DFT results

Compound	Symmetry	Functional	Result
AlGaPd₆Ba₂	R3̄m	r2SCAN meta-GGA	5p-projected electron count per Ba site in the occupied bands 6.0; occupied Ba 5p band centre relative to EF -13.70 eV; 4d-projected electron count per Pd site in the occupied bands 9.5; occupied Pd 4d band centre relative to EF -2.74 eV; 4s-projected electron count per Ga site in the occupied bands 1.3; occupied Ga 4s band centre relative to EF -6.62 eV
AuNb₄C₂As	P6̄m2	r2SCAN meta-GGA	4d-projected electron count per Nb site in the occupied bands 4.1; occupied Nb 4d band centre relative to EF -3.35 eV; 5d-projected electron count per Au site in the occupied bands 9.5; occupied Au 5d band centre relative to EF -4.60 eV; 2p-projected electron count per C site in the occupied bands 3.2; occupied C 2p band centre relative to EF -4.55 eV
Pr2OSe2	P21/c	r2SCAN meta-GGA	5d-projected electron count per Pr site in the occupied bands 1.6; band center ε_5d − E_VBM of occupied Pr states -2.59 eV; 2p-projected electron count per O site in the occupied bands 4.9; band center ε_2p − E_VBM of occupied O states -2.87 eV; 4p-projected electron count per Se site in the occupied bands 4.7; band center ε_4p − E_VBM of occupied Se states -1.61 eV
OsCs₂P₂	Ibam	r²SCAN+rVV10	5p-projected electron count per Cs site in the occupied bands 5.9; occupied Cs 5p band centre relative to EF -10.44 eV; 5d-projected electron count per Os site in the occupied bands 7.1; occupied Os 5d band centre relative to EF -3.80 eV; 3p-projected electron count per P site in the occupied bands 3.9; occupied P 3p band centre relative to EF -3.60 eV
Ga₇NiSr₂	P4̄m2	r2SCAN meta-GGA	3d-projected electron count per Ni site in the occupied bands 8.9; occupied Ni 3d band centre relative to EF -1.41 eV; 4s-projected electron count per Ga site in the occupied bands 1.1; occupied Ga 4s band centre relative to EF -6.66 eV; 4p-projected electron count per Ga site in the occupied bands 2.3; occupied Ga 4p band centre relative to EF -3.23 eV
Ag₂HfB₂O₆	C2/m	r2SCAN meta-GGA	2p-projected electron count per O site in the occupied bands 5.0; band center ε_2p − E_VBM of occupied O states -3.51 eV
TiZrF₆	R3̄m	r²SCAN+U	4d-projected electron count per Zr site in the occupied bands 1.5; band center ε_4d − E_VBM of occupied Zr states -8.25 eV; 3d-projected electron count per Ti site in the occupied bands 2.3; band center ε_3d − E_VBM of occupied Ti states -1.32 eV; 2p-projected electron count per F site in the occupied bands 5.6; band center ε_2p − E_VBM of occupied F states -7.30 eV
TiSc₈	I4/mmm	r2SCAN meta-GGA	3d-projected electron count per Sc site in the occupied bands 1.9; occupied Sc 3d band centre relative to EF -0.87 eV; 3d-projected electron count per Ti site in the occupied bands 2.8; occupied Ti 3d band centre relative to EF -0.89 eV
ZnH₂Cl₂	P4₂/mmc	r²SCAN+rVV10	3d-projected electron count per Zn site in the occupied bands 10; band center ε_3d − E_VBM of occupied Zn states -4.88 eV; 1s-projected electron count per H site in the occupied bands 1.0; band center ε_1s − E_VBM of occupied H states -3.00 eV; 3p-projected electron count per Cl site in the occupied bands 5.6; band center ε_3p − E_VBM of occupied Cl states -1.50 eV
Sr₂NiSe₂O₆Cl₂	P2₁/c	r²SCAN+U	2p-projected electron count per O site in the occupied bands 5.0; band center ε_2p − E_VBM of occupied O states -2.64 eV
Bi₂NiY	P4/nmm	r2SCAN meta-GGA	6p-projected electron count per Bi site in the occupied bands 3.5; occupied Bi 6p band centre relative to EF -3.11 eV
Y4As2PSe	P2/m	r2SCAN meta-GGA	4d-projected electron count per Y site in the occupied bands 2.0; 4s-projected electron count per As site in the occupied bands 1.5; occupied As 4s band centre relative to EF -11.18 eV; 4p-projected electron count per As site in the occupied bands 4.0; occupied As 4p band centre relative to EF -3.04 eV; 3p-projected electron count per P site in the occupied bands 4.0